Relaxed structures from a DFT study of a Si vacancy near the interface of SiO2 on Si(001) (model 3)

They can include metastable forms and reference structures, such as a clean host or a free molecule. Learned potentials proposed many of the starting structures, and made any amorphous part.

A periodic cell (H6O69Si132, charge +1, net moment 1 μB), relaxed in r2SCAN:
207
Lattice="10.8886 0 0 0 10.8886 0 0.5359 0.1607 30.0152" pbc="T T T"
O 2.813 8.151 0.162
O 8.325 2.662 0.251
Si 4.377 4.093 0.637
Si 1.656 7.064 0.618
Si 3.929 9.278 0.63
Si 1.277 1.247 0.715
Si 9.133 9.067 0.738
Si 7.24 1.532 0.775
Si 9.44 3.734 0.829
Si 7.451 7.338 0.77
Si 2.809 5.377 1.873
Si 5.575 8.165 1.948
Si 5.661 2.739 2.049
Si 8.324 5.476 1.966
Si 0.082 8.171 1.972
Si 2.818 10.877 1.974
Si 8.289 10.805 2.098
Si 0.043 2.577 2.183
Si 4.224 1.338 3.328
Si 1.486 4.037 3.338
Si 4.224 6.715 3.278
Si 6.983 4.114 3.397
Si 9.714 6.743 3.381
Si 1.454 9.519 3.355
Si 6.841 9.515 3.417
Si 9.63 1.217 3.521
Si 2.85 8.102 4.647
Si 2.853 2.68 4.703
Si 0.159 5.382 4.748
Si 5.561 5.407 4.734
Si 8.277 8.111 4.7
Si 8.289 2.684 4.762
Si 0.142 10.795 4.826
Si 5.527 10.877 4.769
Si 1.505 1.315 6.109
Si 6.917 1.331 6.116
Si 4.212 4.022 6.089
Si 9.677 4.018 6.107
Si 1.522 6.757 6.077
Si 6.932 6.758 6.093
Si 9.635 9.435 6.12
Si 4.176 9.459 6.074
Si 8.297 5.377 7.447
Si 5.557 8.114 7.446
Si 0.137 2.659 7.477
Si 5.557 2.664 7.474
Si 2.87 5.395 7.452
Si 11.018 8.08 7.452
Si 2.837 10.813 7.46
Si 8.284 10.832 7.459
Si 4.212 1.269 8.819
Si 9.651 1.293 8.836
Si 1.512 4.026 8.81
Si 6.93 4.024 8.817
Si 4.225 6.744 8.842
Si 9.67 6.72 8.815
Si 1.479 9.443 8.824
Si 6.922 9.463 8.812
Si 8.284 8.079 10.147
Si 2.883 2.666 10.158
Si 8.263 2.652 10.189
Si 5.607 5.389 10.203
Si 11.04 5.37 10.175
Si 2.835 8.085 10.208
Si 5.547 10.784 10.193
Si 11.014 10.801 10.183
Si 1.534 1.287 11.487
Si 6.874 1.282 11.541
Si 4.24 4.019 11.547
Si 9.65 4.031 11.507
Si 9.628 9.423 11.512
Si 1.5 6.699 11.589
Si 6.976 6.737 11.583
Si 4.226 9.397 11.594
Si 11.019 2.636 12.778
Si 8.208 10.747 12.836
Si 10.954 8.047 12.894
Si 2.881 10.839 12.892
Si 5.567 2.682 12.956
Si 2.914 5.348 12.955
Si 8.359 5.396 12.953
Si 5.575 8.004 12.993
Si 9.617 1.254 14.037
Si 1.468 9.433 14.135
Si 1.472 3.962 14.181
Si 7.028 3.992 14.248
Si 4.264 1.263 14.349
Si 6.897 9.432 14.303
Si 9.691 6.731 14.416
Si 4.285 6.611 14.452
Si 10.957 10.806 15.379
Si 2.52 2.333 15.529
Si 8.442 2.625 15.516
Si 2.846 8.186 15.52
Si 0.319 5.363 15.667
Si 8.234 8.12 15.724
Si 5.634 10.846 15.728
O 1.151 1.159 16.005
Si 4.928 5.755 16.714
Si 10.066 3.712 16.843
Si 7.309 1.165 16.94
Si 1.947 6.59 16.941
Si 3.995 9.648 16.924
Si 9.445 9.768 16.936
O 2.386 2.747 17.153
O 5.456 4.283 17.265
Si 0.835 2.187 17.372
O 3.389 5.87 17.361
Si 6.784 7.202 17.405
H 3.041 10.634 17.514
O 8.402 10.929 17.48
O 6.767 2.128 18.152
H 9.575 4.068 18.183
O 10.162 9.018 18.195
O 1.152 7.1 18.272
Si 6.265 3.628 18.54
Si 5.387 8.679 18.49
O 0.423 1.221 18.58
O 9.548 6.515 18.936
O 7.523 4.584 18.952
Si 10.692 7.675 18.962
Si 7.962 6.151 19.188
O 6.019 9.975 19.271
O 4.788 7.664 19.637
O 5.307 3.493 19.823
Si 10.876 1.292 20.164
O 9.273 1.21 20.442
O 11.093 8.162 20.448
O 4.663 1.002 20.523
O 0.515 2.728 20.653
Si 5.605 10.602 20.713
O 7.73 6.488 20.762
O 0.641 10.842 20.807
Si 4.593 2.565 20.943
O 3.057 2.989 21.01
Si 4.562 7.861 21.238
O 6.97 0.18 21.419
O 1.54 5.106 21.373
Si 10.862 9.467 21.381
O 4.82 9.442 21.545
O 9.253 9.702 21.473
Si 8.558 0.276 21.584
Si 1.627 3.478 21.565
O 3.052 7.388 21.553
O 5.576 6.957 22.108
Si 7.051 6.298 22.227
Si 2.319 6.169 22.326
O 5.317 2.738 22.372
O 6.998 4.727 22.622
O 0.622 9.216 22.819
O 8.842 0.871 23.05
O 1.303 3.003 23.066
O 3.454 5.289 23.076
Si 6.213 3.56 23.436
O 7.852 7.078 23.392
O 1.347 6.776 23.452
H 1.782 3.37 23.818
Si 0.685 8.137 24.015
O 7.184 2.53 24.211
Si 8.077 1.196 24.437
O 10.112 7.758 24.52
O 5.281 4.255 24.564
Si 3.903 5.089 24.612
Si 8.627 7.255 24.804
O 7.154 10.81 24.885
O 1.518 8.779 25.215
O 2.705 4.202 25.266
O 4.087 6.519 25.329
O 9.244 1.48 25.514
O 8.673 5.821 25.572
O 7.955 8.4 25.73
O 5.429 8.81 25.696
Si 6.856 9.575 25.911
O 0.732 2.67 26.131
H 2.962 10.665 26.069
Si 4.559 7.63 26.416
Si 2.222 9.472 26.491
Si 10.132 2.222 26.634
Si 2.005 3.559 26.58
O 9.36 3.603 27.013
Si 8.953 5.175 27.035
O 3.265 8.351 27.073
O 3.097 2.622 27.309
O 5.27 4.15 27.41
O 6.885 10.204 27.405
O 5.433 6.826 27.529
O 1.597 4.777 27.551
O 1.101 9.915 27.576
O 10.159 6.023 27.738
O 10.339 1.144 27.836
O 5.338 1.442 27.755
O 7.595 5.311 27.889
Si 4.538 2.821 28.006
Si 6.008 5.428 28.114
Si 6.118 0.224 28.497
Si 0.569 5.498 28.564
Si 11.007 10.737 28.566
O 9.9 9.711 29.178
O 1.382 6.68 29.306
O 5.079 10.166 29.308
H 7.694 7.264 29.354
O 7.192 0.902 29.489
O 4.376 3.113 29.593
O 10.922 4.396 29.613
H 2.352 2.342 29.741
O 5.724 5.349 29.717
O 0.918 0.323 29.887

A periodic cell (H6O69Si132, net moment 2 μB), relaxed in r2SCAN:
207
Lattice="10.8886 0 0 0 10.8886 0 0.5359 0.1607 30.0152" pbc="T T T"
O 2.812 8.154 0.149
O 8.327 2.66 0.247
Si 4.379 4.088 0.634
Si 1.658 7.066 0.613
Si 3.928 9.281 0.62
Si 1.267 1.254 0.719
Si 9.129 9.06 0.725
Si 7.242 1.532 0.774
Si 9.437 3.732 0.838
Si 7.443 7.335 0.76
Si 2.806 5.375 1.861
Si 5.569 8.164 1.938
Si 5.657 2.73 2.043
Si 8.311 5.472 1.962
Si 0.076 8.165 1.961
Si 2.81 10.874 1.964
Si 8.287 10.797 2.088
Si 0.04 2.578 2.191
Si 4.216 1.334 3.319
Si 1.484 4.042 3.333
Si 4.215 6.714 3.267
Si 1.443 9.513 3.346
Si 6.971 4.107 3.393
Si 9.704 6.739 3.37
Si 6.835 9.513 3.406
Si 9.623 1.208 3.515
Si 2.835 8.094 4.637
Si 2.848 2.679 4.692
Si 0.145 5.379 4.739
Si 5.541 5.399 4.722
Si 8.267 8.105 4.689
Si 8.276 2.672 4.754
Si 0.13 10.783 4.819
Si 5.517 10.871 4.758
Si 1.496 1.312 6.086
Si 6.903 1.322 6.111
Si 4.196 4.022 6.089
Si 9.667 4.007 6.093
Si 6.917 6.746 6.071
Si 1.502 6.753 6.071
Si 9.618 9.426 6.115
Si 4.162 9.452 6.057
Si 8.278 5.363 7.423
Si 5.538 8.096 7.418
Si 10.998 8.072 7.45
Si 2.825 10.815 7.436
Si 11.014 2.643 7.457
Si 5.551 2.666 7.466
Si 2.832 5.382 7.451
Si 8.264 10.817 7.457
Si 4.194 1.275 8.795
Si 9.643 1.283 8.819
Si 1.474 4.004 8.816
Si 6.934 4.015 8.817
Si 4.197 6.739 8.815
Si 9.639 6.697 8.798
Si 6.893 9.433 8.795
Si 1.459 9.46 8.799
Si 8.256 8.047 10.136
Si 5.524 10.778 10.148
Si 2.858 2.645 10.157
Si 8.282 2.639 10.188
Si 10.971 5.332 10.175
Si 5.571 5.375 10.167
Si 2.818 8.106 10.164
Si 10.996 10.8 10.18
Si 6.893 1.23 11.483
Si 1.506 1.282 11.508
Si 4.242 3.99 11.524
Si 1.456 6.71 11.488
Si 9.607 9.396 11.485
Si 9.621 3.999 11.594
Si 6.915 6.715 11.562
Si 4.169 9.455 11.56
Si 2.877 5.397 12.826
Si 10.92 8 12.843
Si 8.221 10.726 12.827
Si 5.563 2.562 12.874
Si 11.068 2.637 12.873
Si 5.551 8.092 12.905
Si 2.819 10.826 12.935
Si 8.205 5.329 12.984
Si 9.656 1.183 14.061
Si 1.374 9.387 14.135
Si 1.572 4.045 14.198
Si 4.188 1.303 14.335
Si 6.919 3.828 14.325
Si 9.588 6.699 14.32
Si 4.128 6.808 14.261
Si 6.87 9.449 14.304
Si 8.458 2.517 15.507
O 4.908 5.987 15.477
Si 2.753 8.164 15.536
Si 10.931 10.721 15.461
Si 3.214 3.058 15.617
Si 11.071 5.357 15.563
Si 8.242 8.101 15.676
Si 5.583 10.871 15.708
Si 5.203 4.421 15.86
O 1.144 0.855 16.14
Si 10.158 3.585 16.752
Si 1.712 6.553 16.852
Si 4.02 9.561 16.899
Si 9.418 9.686 16.942
Si 7.318 1.1 16.97
O 2.514 2.726 17.111
Si 1.005 2.069 17.209
O 5.687 4.291 17.419
Si 7.098 7.246 17.525
O 8.359 10.826 17.498
H 3.13 10.478 17.667
H 9.698 3.959 18.103
O 6.883 2.052 18.241
O 1.164 7.193 18.257
O 10.059 8.946 18.257
Si 5.436 8.56 18.426
O 0.56 1.362 18.602
Si 6.446 3.564 18.66
Si 10.726 7.681 19.031
O 7.703 4.503 19.101
O 9.723 6.405 19.123
O 5.959 9.932 19.192
Si 8.128 6.079 19.286
O 4.824 7.588 19.609
O 5.45 3.443 19.917
Si 10.951 1.353 20.14
O 9.339 1.225 20.391
O 11.188 8.22 20.483
O 4.681 0.968 20.552
Si 5.634 10.561 20.646
O 0.526 2.763 20.75
O 7.805 6.465 20.836
O 0.711 10.902 20.808
Si 4.638 2.53 20.977
O 3.113 3.009 20.985
Si 4.605 7.823 21.2
O 7.027 0.148 21.294
O 1.583 5.116 21.393
Si 10.944 9.534 21.395
Si 8.601 0.303 21.52
O 3.086 7.395 21.544
O 4.898 9.394 21.516
O 9.333 9.744 21.496
Si 1.692 3.489 21.588
O 5.584 6.895 22.089
Si 2.352 6.19 22.329
Si 7.06 6.261 22.256
O 5.306 2.691 22.443
O 7.013 4.689 22.654
O 0.694 9.282 22.847
O 8.803 0.937 22.991
O 1.439 3.009 23.103
O 3.478 5.312 23.098
O 1.379 6.811 23.448
O 7.792 7.066 23.45
Si 6.212 3.539 23.475
H 1.918 3.404 23.839
Si 0.698 8.162 24.005
O 7.175 2.524 24.281
Si 8.095 1.197 24.415
O 10.101 7.775 24.437
O 5.292 4.266 24.595
Si 3.923 5.111 24.629
Si 8.641 7.256 24.808
O 7.208 10.787 24.872
O 2.721 4.232 25.29
O 4.106 6.54 25.345
O 1.479 8.749 25.269
O 9.289 1.471 25.471
O 8.723 5.821 25.572
O 5.47 8.811 25.701
O 8 8.394 25.77
Si 6.899 9.572 25.915
H 2.947 10.664 26.029
O 0.749 2.671 26.129
Si 4.588 7.646 26.426
Si 2.228 9.476 26.498
Si 10.147 2.213 26.611
Si 2.018 3.561 26.584
O 9.367 3.588 27
Si 8.969 5.163 27.031
O 3.298 8.38 27.077
O 3.108 2.613 27.3
O 5.271 4.155 27.411
O 6.909 10.217 27.402
O 5.449 6.833 27.544
O 1.607 4.762 27.573
O 1.139 9.932 27.609
O 5.349 1.444 27.748
O 10.167 6.007 27.749
O 10.34 1.133 27.815
O 7.602 5.3 27.872
Si 4.546 2.82 28.001
Si 6.019 5.427 28.116
Si 6.127 0.227 28.491
Si 0.576 5.49 28.576
Si 11.007 10.74 28.57
O 9.9 9.702 29.162
O 1.386 6.683 29.299
H 7.688 7.262 29.343
O 5.086 10.165 29.296
O 7.196 0.906 29.485
O 4.375 3.111 29.587
O 10.931 4.395 29.63
H 2.344 2.335 29.733
O 5.74 5.338 29.718
O 0.88 0.342 29.905

A periodic cell (H6O69Si132, charge -2), relaxed in r2SCAN:
207
Lattice="10.8886 0 0 0 10.8886 0 0.5359 0.1607 30.0152" pbc="T T T"
O 2.809 8.183 0.145
O 8.319 2.69 0.251
Si 4.399 4.107 0.636
Si 1.657 7.093 0.619
Si 3.928 9.308 0.629
Si 1.278 1.295 0.726
Si 9.143 9.098 0.75
Si 7.243 1.554 0.787
Si 7.451 7.373 0.779
Si 9.425 3.765 0.851
Si 2.816 5.4 1.86
Si 2.816 0.021 1.975
Si 8.313 5.508 1.985
Si 0.088 8.197 1.982
Si 5.571 8.2 1.956
Si 5.666 2.762 2.062
Si 8.293 10.834 2.11
Si 10.921 2.607 2.199
Si 4.219 1.371 3.339
Si 1.486 4.075 3.342
Si 4.216 6.749 3.284
Si 6.973 4.147 3.419
Si 9.708 6.779 3.393
Si 1.45 9.553 3.367
Si 6.837 9.552 3.428
Si 9.622 1.25 3.544
Si 2.855 2.72 4.713
Si 2.843 8.136 4.662
Si 8.272 8.149 4.716
Si 5.523 0.026 4.784
Si 8.28 2.719 4.786
Si 0.153 5.42 4.757
Si 5.545 5.444 4.75
Si 0.138 10.829 4.844
Si 1.505 1.36 6.114
Si 6.905 1.37 6.144
Si 4.202 4.065 6.118
Si 9.673 4.059 6.123
Si 1.507 6.798 6.097
Si 6.921 6.797 6.106
Si 4.168 9.499 6.089
Si 9.624 9.472 6.145
Si 0.137 2.699 7.486
Si 5.557 2.714 7.508
Si 2.839 5.429 7.479
Si 8.286 5.417 7.461
Si 11.008 8.123 7.485
Si 5.546 8.154 7.46
Si 2.836 10.868 7.473
Si 8.276 10.872 7.489
Si 4.199 1.329 8.847
Si 4.195 6.791 8.844
Si 9.648 6.753 8.84
Si 1.465 9.518 8.839
Si 6.898 9.508 8.839
Si 9.655 1.345 8.851
Si 1.484 4.057 8.856
Si 6.943 4.069 8.861
Si 2.86 2.701 10.212
Si 8.304 2.697 10.234
Si 5.558 5.423 10.201
Si 10.991 5.392 10.222
Si 8.262 8.114 10.17
Si 2.828 8.167 10.202
Si 5.541 10.854 10.217
Si 11.011 10.877 10.222
Si 1.479 6.766 11.54
Si 9.613 9.479 11.517
Si 1.53 1.329 11.586
Si 6.897 1.342 11.562
Si 4.238 4.047 11.585
Si 9.662 4.045 11.646
Si 6.904 6.778 11.574
Si 4.179 9.509 11.607
Si 2.905 5.473 12.899
Si 10.939 8.094 12.866
Si 8.222 10.801 12.871
Si 5.536 2.644 12.983
Si 11.114 2.704 12.974
Si 8.195 5.383 12.967
Si 5.528 8.113 12.952
Si 2.912 10.932 13.009
Si 9.647 1.258 14.128
Si 1.467 9.428 14.155
Si 1.571 4.178 14.31
Si 9.497 6.827 14.27
Si 6.822 9.527 14.319
Si 6.864 4.02 14.395
Si 4.324 6.67 14.385
Si 4.069 1.567 14.47
Si 8.385 2.612 15.546
Si 10.92 5.478 15.489
Si 2.833 8.11 15.514
Si 10.962 10.741 15.471
Si 5.507 0.091 15.672
Si 8.114 8.107 15.691
Si 5.388 4.979 16.038
O 1.142 0.88 16.197
Si 3.077 3.985 16.208
Si 10.142 3.657 16.721
Si 1.628 6.559 16.796
Si 4.011 9.588 16.877
Si 9.379 9.673 16.899
Si 7.273 1.104 16.969
Si 1.001 2.14 17.207
O 2.642 5.336 17.152
Si 6.747 6.856 17.22
O 2.484 2.815 17.278
O 5.684 4.028 17.438
O 8.348 10.836 17.432
H 3.089 10.44 17.685
H 9.744 4.028 18.096
O 1.071 7.186 18.204
Si 5.386 8.428 18.328
O 9.994 8.985 18.266
O 6.917 1.908 18.369
O 0.476 1.428 18.591
Si 6.451 3.43 18.702
O 9.558 6.44 18.993
Si 10.625 7.66 18.956
O 7.692 4.4 19.142
Si 7.979 6.018 19.143
O 6.049 9.709 19.186
O 4.708 7.495 19.53
O 5.456 3.348 19.982
Si 10.903 1.278 20.112
O 9.296 1.126 20.39
O 4.72 0.842 20.506
O 11.092 8.11 20.451
Si 5.648 10.409 20.587
O 7.684 6.455 20.719
O 0.677 10.793 20.709
O 0.483 2.616 20.871
Si 4.638 2.391 20.976
O 3.098 2.837 21.014
Si 4.518 7.726 21.113
Si 10.929 9.442 21.341
O 7.007 10.876 21.321
O 1.565 4.97 21.409
Si 8.576 0.211 21.523
O 3.002 7.302 21.5
O 4.832 9.288 21.455
Si 1.692 3.345 21.625
O 9.335 9.671 21.562
O 5.487 6.799 22.024
Si 6.981 6.2 22.144
Si 2.303 6.093 22.303
O 5.28 2.561 22.47
O 6.956 4.623 22.558
O 0.753 9.202 22.775
O 8.769 0.899 22.978
O 3.45 5.262 23.094
O 1.494 2.914 23.171
Si 6.19 3.489 23.426
O 1.324 6.712 23.429
O 7.695 6.987 23.381
H 1.988 3.356 23.867
Si 0.652 8.09 23.931
O 7.188 2.533 24.272
O 10.015 7.764 24.274
Si 8.095 1.199 24.401
O 5.294 4.241 24.559
Si 3.936 5.098 24.61
Si 8.577 7.229 24.704
O 7.199 10.807 24.898
O 2.746 4.247 25.329
O 4.14 6.54 25.301
O 1.362 8.643 25.261
O 9.307 1.483 25.442
O 8.723 5.823 25.52
O 7.957 8.371 25.688
O 5.442 8.841 25.721
Si 6.891 9.571 25.91
H 2.858 10.587 25.888
O 0.759 2.695 26.154
Si 4.568 7.646 26.403
Si 2.153 9.421 26.43
Si 10.146 2.23 26.595
Si 2.036 3.572 26.612
O 9.353 3.603 26.97
Si 8.972 5.184 26.986
O 3.246 8.352 27.023
O 3.127 2.613 27.317
O 5.297 4.154 27.4
O 6.931 10.196 27.412
O 5.418 6.837 27.534
O 1.632 4.764 27.614
O 1.107 9.936 27.558
O 5.377 1.442 27.735
O 10.19 6.015 27.693
O 10.324 1.147 27.799
O 7.609 5.35 27.833
Si 4.575 2.82 28.001
Si 6.026 5.441 28.1
Si 6.149 0.225 28.494
Si 0.573 5.513 28.575
Si 11.018 10.764 28.552
O 9.922 9.742 29.184
O 1.369 6.716 29.302
O 5.094 10.177 29.294
H 7.701 7.297 29.36
O 7.207 0.917 29.491
O 4.422 3.114 29.584
O 10.893 4.435 29.624
O 5.76 5.349 29.701
O 0.948 0.391 29.838
H 2.364 2.42 29.784

A periodic cell (H6O69Si132, charge -1, net moment 1 μB), relaxed in r2SCAN:
207
Lattice="10.8886 0 0 0 10.8886 0 0.5359 0.1607 30.0152" pbc="T T T"
O 2.807 8.183 0.147
O 8.317 2.689 0.25
Si 4.393 4.109 0.63
Si 1.653 7.093 0.614
Si 3.926 9.307 0.624
Si 1.271 1.292 0.721
Si 9.136 9.095 0.744
Si 7.239 1.553 0.781
Si 9.424 3.764 0.846
Si 7.445 7.371 0.774
Si 2.811 5.401 1.857
Si 2.811 0.02 1.968
Si 8.308 5.507 1.978
Si 0.082 8.196 1.975
Si 5.566 8.199 1.951
Si 5.662 2.761 2.056
Si 8.289 10.832 2.105
Si 10.919 2.607 2.196
Si 4.214 1.37 3.33
Si 1.482 4.076 3.337
Si 4.211 6.747 3.279
Si 6.968 4.146 3.412
Si 9.702 6.777 3.385
Si 1.445 9.553 3.359
Si 6.832 9.551 3.422
Si 9.618 1.249 3.537
Si 2.849 2.719 4.705
Si 5.541 5.443 4.743
Si 2.836 8.135 4.654
Si 8.267 8.148 4.708
Si 5.516 0.025 4.776
Si 8.275 2.718 4.778
Si 0.147 5.42 4.75
Si 0.133 10.827 4.837
Si 1.497 1.36 6.107
Si 6.898 1.37 6.133
Si 4.197 4.062 6.109
Si 9.666 4.059 6.115
Si 1.499 6.797 6.089
Si 6.915 6.798 6.097
Si 4.161 9.499 6.079
Si 9.618 9.471 6.135
Si 5.54 8.156 7.45
Si 5.553 2.713 7.5
Si 11.017 2.698 7.478
Si 2.831 5.425 7.466
Si 8.28 5.418 7.453
Si 10.998 8.121 7.476
Si 2.827 10.867 7.463
Si 8.267 10.87 7.476
Si 4.192 1.327 8.835
Si 9.644 1.341 8.838
Si 1.476 4.057 8.846
Si 4.19 6.786 8.826
Si 9.64 6.752 8.834
Si 1.455 9.516 8.826
Si 6.893 9.506 8.83
Si 6.938 4.069 8.852
Si 2.854 2.7 10.197
Si 8.303 2.7 10.225
Si 5.557 5.429 10.189
Si 10.983 5.389 10.213
Si 8.253 8.114 10.165
Si 2.815 8.152 10.179
Si 5.534 10.855 10.206
Si 10.993 10.869 10.207
Si 6.896 1.338 11.55
Si 1.467 6.765 11.53
Si 9.597 9.48 11.514
Si 1.5 1.339 11.557
Si 9.657 4.046 11.642
Si 4.216 4.068 11.564
Si 6.898 6.78 11.572
Si 4.184 9.477 11.573
Si 5.571 2.711 12.949
Si 2.895 5.484 12.897
Si 10.921 8.084 12.856
Si 8.215 10.808 12.877
Si 2.832 10.854 12.932
Si 11.105 2.702 12.976
Si 8.194 5.385 12.964
Si 5.522 8.105 12.961
Si 9.642 1.259 14.137
Si 1.433 9.402 14.167
Si 4.238 1.319 14.264
Si 1.595 4.159 14.306
Si 9.508 6.808 14.274
Si 6.839 9.506 14.319
Si 6.873 4.04 14.422
Si 4.317 6.664 14.395
Si 10.937 5.458 15.501
Si 2.826 8.107 15.513
Si 10.965 10.751 15.481
Si 8.393 2.619 15.56
Si 8.135 8.095 15.71
Si 5.534 10.922 15.745
Si 5.412 4.998 16.076
O 1.171 0.898 16.163
Si 3.082 4.049 16.279
Si 10.155 3.648 16.747
Si 1.608 6.588 16.811
Si 3.983 9.563 16.91
Si 9.391 9.679 16.921
Si 7.293 1.122 16.995
Si 1.022 2.13 17.212
O 2.629 5.371 17.196
Si 6.757 6.862 17.245
O 2.513 2.812 17.263
O 5.704 4.019 17.45
O 8.352 10.84 17.436
H 3.071 10.443 17.696
H 9.763 4.028 18.119
O 1.058 7.222 18.207
O 9.984 9.001 18.294
O 6.931 1.912 18.391
Si 5.383 8.424 18.355
O 0.505 1.392 18.579
Si 6.465 3.435 18.729
O 9.561 6.452 19.006
Si 10.62 7.678 18.988
O 7.711 4.402 19.149
Si 7.987 6.021 19.171
O 6.038 9.723 19.177
O 4.721 7.488 19.551
O 5.466 3.359 19.998
Si 10.926 1.277 20.111
O 9.318 1.13 20.38
O 4.726 0.854 20.504
O 11.099 8.122 20.472
Si 5.654 10.422 20.59
O 7.679 6.458 20.733
O 0.699 10.8 20.723
O 0.505 2.636 20.825
Si 4.644 2.399 20.994
O 3.108 2.852 21.018
Si 4.525 7.734 21.138
O 7.024 10.887 21.297
O 1.574 4.987 21.396
Si 10.944 9.457 21.369
Si 8.589 0.228 21.523
O 3.006 7.317 21.512
O 4.845 9.298 21.456
Si 1.696 3.364 21.616
O 9.349 9.689 21.576
O 5.493 6.81 22.047
Si 6.984 6.202 22.168
Si 2.305 6.103 22.309
O 5.289 2.558 22.482
O 6.956 4.624 22.568
O 0.764 9.213 22.798
O 8.763 0.928 22.971
O 3.45 5.265 23.094
O 1.47 2.925 23.152
Si 6.192 3.491 23.444
O 1.32 6.715 23.43
O 7.71 6.992 23.388
H 1.956 3.355 23.862
Si 0.659 8.092 23.951
O 7.187 2.537 24.291
O 10.022 7.771 24.29
Si 8.094 1.202 24.405
O 5.289 4.247 24.566
Si 3.928 5.1 24.615
Si 8.585 7.232 24.719
O 7.204 10.801 24.886
O 2.736 4.242 25.32
O 4.128 6.54 25.308
O 1.376 8.636 25.277
O 9.308 1.476 25.444
O 8.724 5.821 25.526
O 7.96 8.371 25.698
O 5.444 8.837 25.712
Si 6.89 9.571 25.905
H 2.86 10.593 25.899
O 0.757 2.689 26.15
Si 4.571 7.647 26.405
Si 2.162 9.424 26.444
Si 10.145 2.226 26.597
Si 2.031 3.569 26.608
O 9.353 3.598 26.974
Si 8.971 5.179 26.992
O 3.258 8.36 27.038
O 3.122 2.613 27.315
O 5.29 4.157 27.401
O 6.926 10.202 27.405
O 5.426 6.838 27.531
O 1.628 4.764 27.608
O 1.111 9.933 27.571
O 5.372 1.446 27.738
O 10.184 6.013 27.701
O 10.325 1.145 27.802
O 7.608 5.341 27.839
Si 4.569 2.822 28
Si 6.025 5.441 28.099
Si 6.146 0.226 28.489
Si 0.572 5.511 28.572
Si 11.013 10.76 28.554
O 9.914 9.737 29.18
O 1.369 6.714 29.3
O 5.093 10.176 29.293
H 7.693 7.295 29.355
O 7.205 0.913 29.489
O 4.411 3.116 29.585
O 10.9 4.434 29.627
O 5.755 5.352 29.702
H 2.355 2.411 29.773
O 0.93 0.383 29.853
